Computed values

Zn3RhGa2 (space group Immm) by GGA-PBEsol → calculated energy band gap 0.00 eV
GaAl3N4 (space group P-4m2) by OFR2 → volume 10.7 A^3/atom
ZrAgGa (space group P6_3/mmc) by r²SCAN → mean density of states in a window of roughly ±0.4 eV centred on E_F 0.660 states/eV per atom, maximum zone-centre vibrational frequency of the computational cell 224.3 cm-1
α-silver gallium oxide, uniaxially strained by -2% along [0001] by B3LYP → calculated energy band gap 2.56 eV [measured: unstrained AgGaO2 (α, delafossite, R-3m): band gap = 2.38 eV]
TaV2Si6 (space group C222) by TPSS (remark: doubtful: it includes the strain energy of another functional's geometry) → heat of formation -0.54 eV/atom
MgRh2Si (space group Fm-3m) by PBEsol+DMFT → calculated energy band gap 0.00 eV
PdIr2Si2 (space group P-3m1) by GGA-PBEsol (remark: without LO-TO splitting) → maximum zone-center phonon frequency (no LO-TO splitting) 360 cm-1
TiPd7 (space group Fm-3m) by GGA-PBEsol → volume 14.5 A^3/atom
Au2In3Ag (space group R3m) by r²SCAN → volumetric mass density 10.26 g/cm3, nearest-neighbor distance averaged over all atoms 2.778 Å, cell parameter a 4.594 Å, lattice parameter c 22.49 Å, average distance from the Ag site to its 4 nearest neighbors 2.841 Å
Ta5Mo3 (space group Cmmm) by SevenNet-0 (machine-learned potential) → G_H 32.42 GPa, aggregate Young's modulus Y (VRH) 92.63 GPa, Voigt-Reuss-Hill Poisson ratio ν_VRH 0.428, longitudinal wave speed c_L in a polycrystal 4.254 km/s, polycrystalline shear wave velocity 1.506 km/s, Debye temperature (elastic) 196.9 K
Li2BaO2 (space group P-3m1) by MACE-MPA-0 (machine-learned potential) → G_H 28.74 GPa, aggregate Young's modulus Y (VRH) 74.88 GPa, elastic modulus C11 81.64 GPa, elastic modulus C12 39.14 GPa, elastic modulus C13 47.11 GPa, elastic modulus C33 176.4 GPa
Fe2Pd3Zn (space group P4/mmm) by GGA-PBEsol → total magnetic moment per atom 1.11 Bohr magnetons per atom
InAlWO6 (space group P-31c) by DFT-LDA → average electronic part of the relative permittivity 5.111, direction-averaged n(0) 2.261, optical birefringence (extraordinary minus ordinary) -0.116
TiRuNiAl (space group P4mm) by PET-OMAD-S (machine-learned potential) (remark: without LO-TO splitting) → maximum zone-center phonon frequency (no LO-TO splitting) 409 cm-1
HfAs (space group R3m) by r²SCAN → mean density of states in a window of roughly ±0.2 eV centred on E_F 0.194 states/eV per atom, ħω_p (directional average) 1.594 eV, free-carrier plasma energy in the ab plane 1.667 eV, intraband plasma frequency ω_p (E ∥ c) 1.438 eV, bulk resistivity × MFP, directional mean 69.22 10⁻¹⁶ Ω m², basal-plane resistivity scaling figure of merit (ρ_0λ) 62.15 10⁻¹⁶ Ω m²
SrHOI (space group P63mc), at 1.5 GPa by HSE → calculated minimum direct band gap 4.786 eV
C5Si3 (space group Cm) by GGA-PBEsol → heat of formation 0.11 eV/atom
AgAuSn (space group F-43m) by r²SCAN → heat of formation -0.05 eV/atom
Cu3Sc3SiSe8 (space group P-4) by GGA-PBEsol → calculated minimum direct band gap 1.299 eV
Mg2B (space group R-3m) by r²SCAN+D3(BJ) → heat of formation -0.08 eV/atom
AuSbSe2 (space group R-3m) by PET-OMat-S (machine-learned potential) → heat of formation -0.10 eV/atom
FeRhCoSi (space group F-43m), uniaxially strained by -1% along [001] by r²SCAN → lowest zone-center optical phonon frequency (negative if imaginary) 214.3 cm-1
Hf2CS (space group R-3m) by GGA-PBEsol (remark: without LO-TO splitting) → maximum zone-center phonon frequency (no LO-TO splitting) 604 cm-1
chromium monogermanide (space group P2_13), (001) biaxial strain, ε_∥ = +1.5%, ε_⊥ = 0 by GGA-PBEsol (remark: without LO-TO splitting) → maximum zone-center phonon frequency (no LO-TO splitting) 320 cm-1